{"compound": "Sn2ZrGeO8", "space_group": "No. 82", "method": "DFT-PBEsol", "remark": "doubtful", "directionally averaged hole effective mass (harmonic mean) [mₑ]": 2.857}
{"compound": "Bi3TlK2S6", "space_group": "No. 12", "method": "DFT-PBEsol", "remark": "doubtful: it relaxed to a cell whose proportions differ from the given one's by over 8%", "directionally averaged hole effective mass (harmonic mean) [mₑ]": 0.488, "polycrystalline shear modulus in the Voigt-Reuss-Hill approximation [GPa]": 24.41, "Hill Young's modulus EH [GPa]": 61.75, "highest Γ-point phonon frequency of the simulation cell [cm^-1]": 246.3, "energy relative to the composition-weighted average of TlBiS2 and KBiS2 in their R-3m forms [meV/atom]": -1.777, "ν_VRH": 0.265}
{"compound": "MoHfGa2O8", "space_group": "No. 8", "method": "WC", "remark": "doubtful", "directionally averaged hole effective mass (harmonic mean) [mₑ]": 4.554}
{"compound": "MgCdZn4S4Se2", "space_group": "C222", "method": "GLLB-SC", "directionally averaged hole effective mass (harmonic mean) [mₑ]": 0.432}
{"compound": "HfSnSi2O8", "space_group": "No. 2", "method": "TASK", "directionally averaged hole effective mass (harmonic mean) [mₑ]": 1.814}
{"compound": "Al3InAs3Sb", "space_group": "No. 8", "method": "DFT-PBE", "directionally averaged hole effective mass (harmonic mean) [mₑ]": 0.164}
{"compound": "Al6GaInP6As2", "space_group": "No. 8", "method": "DFT-PBEsol", "directionally averaged hole effective mass (harmonic mean) [mₑ]": 0.268, "energy relative to the composition-weighted average of GaAl3P3As and InAl3P3As in their R3m forms [meV/atom]": -1.484}
{"compound": "Zr2Se3S3", "space_group": "Pm", "system": "sheet, 1 layer", "method": "DFT (LDA)", "directionally averaged hole effective mass (harmonic mean) [mₑ]": 0.227}
{"compound": "GaAl2PAs2", "space_group": "No. 1", "method": "PBE+D3", "directionally averaged hole effective mass (harmonic mean) [mₑ]": 0.233}
{"compound": "Sc4PdPt3Sb4", "space_group": "P-43m", "method": "DFT-PBE", "directionally averaged hole effective mass (harmonic mean) [mₑ]": 0.269}
{"compound": "In2TeSe", "space_group": "No. 160", "system": "free-standing 2D crystal, number of layers: 3", "method": "PBE+D3(BJ)", "directionally averaged hole effective mass (harmonic mean) [mₑ]": 1.085}
{"compound": "r-BN", "system": "free-standing 2D crystal, number of layers: 3", "method": "non-SCC DFTB+LJ (tight binding)", "directionally averaged hole effective mass (harmonic mean) [mₑ]": 0.656}
{"compound": "NbY2LaO7", "space_group": "No. 63", "method": "DFT-PBEsol", "directionally averaged hole effective mass (harmonic mean) [mₑ]": 1.916}
{"compound": "SnGeBi2Sb2S8", "space_group": "No. 160", "method": "DFT (LDA)", "remark": "doubtful", "directionally averaged hole effective mass (harmonic mean) [mₑ]": 0.739}
{"compound": "PtHfS4", "space_group": "No. 10", "method": "rev-vdW-DF2", "directionally averaged hole effective mass (harmonic mean) [mₑ]": 0.570}
{"compound": "zircon-type HfSiO4", "method": "DFT-PBEsol", "directionally averaged hole effective mass (harmonic mean) [mₑ]": 2.359}
{"compound": "ZrHf2La4O12", "space_group": "No. 148", "method": "DFT-PBE", "directionally averaged hole effective mass (harmonic mean) [mₑ]": 1.121}
{"compound": "Ga2ZnS4", "space_group": "No. 166", "method": "DFT (LDA)", "directionally averaged hole effective mass (harmonic mean) [mₑ]": 0.804}
{"compound": "Ca2SrF6", "space_group": "No. 139", "method": "DFT-PBEsol", "remark": "doubtful", "directionally averaged hole effective mass (harmonic mean) [mₑ]": 2.061}
{"compound": "GaIn3Te4", "space_group": "No. 6", "system": "free-standing 2D crystal, number of layers: 2", "method": "r²SCAN+rVV10", "directionally averaged hole effective mass (harmonic mean) [mₑ]": 1.820}
{"compound": "Ga8Se5S3", "system": "sheet", "method": "PBEsol+D3(BJ)", "directionally averaged hole effective mass (harmonic mean) [mₑ]": 3.554}
{"compound": "GaIn3Cd2S8", "space_group": "No. 5", "method": "DFT-PBEsol", "directionally averaged hole effective mass (harmonic mean) [mₑ]": 0.437, "energy relative to the composition-weighted average of CdIn2S4 and CdGa2S4 in their Ama2 forms [meV/atom]": 2.471}
{"compound": "Hf2SnZrBa4O12", "space_group": "No. 139", "method": "DFT-PBE", "remark": "doubtful", "directionally averaged hole effective mass (harmonic mean) [mₑ]": 1.234}
{"compound": "Zn2Mg3HgS4Se2", "space_group": "No. 8", "method": "PBE+U", "directionally averaged hole effective mass (harmonic mean) [mₑ]": 0.495}
{"compound": "BiSbSe2I2", "space_group": "Pmc21", "method": "r²SCAN+rVV10", "remark": "doubtful", "directionally averaged hole effective mass (harmonic mean) [mₑ]": 0.651}
{"compound": "Mg2CdHgTe4", "space_group": "Cm", "method": "DFT-PBE", "directionally averaged hole effective mass (harmonic mean) [mₑ]": 0.233, "polycrystalline shear modulus in the Voigt-Reuss-Hill approximation [GPa]": 12.76, "Hill Young's modulus EH [GPa]": 34.07}
{"compound": "ZrHf3SeS7", "system": "free-standing 2D crystal", "method": "rev-vdW-DF2", "directionally averaged hole effective mass (harmonic mean) [mₑ]": 0.244, "ΔE_mix vs. isostructural 2D Hf3ZrS8 and 2D Hf3ZrSe8 [meV/atom]": 1.219}
{"compound": "Ga4C3", "space_group": "No. 166", "method": "DFT-PBE", "remark": "doubtful: the gap is so narrow that the bands may be inverted", "directionally averaged hole effective mass (harmonic mean) [mₑ]": 0.361}
{"compound": "HfSiN2O", "space_group": "No. 8", "method": "DFT-PBE", "remark": "doubtful", "directionally averaged hole effective mass (harmonic mean) [mₑ]": 1.458}
{"compound": "Ga2AlP2As", "space_group": "Imm2", "method": "DFT-PBE", "directionally averaged hole effective mass (harmonic mean) [mₑ]": 0.216}
{"compound": "MgP2O6", "space_group": "No. 12", "method": "DFT-r2SCAN", "remark": "doubtful", "directionally averaged hole effective mass (harmonic mean) [mₑ]": 2.015}
{"compound": "ScZnAlO4", "space_group": "R3m", "method": "DFT-PBEsol", "remark": "doubtful", "directionally averaged hole effective mass (harmonic mean) [mₑ]": 1.753}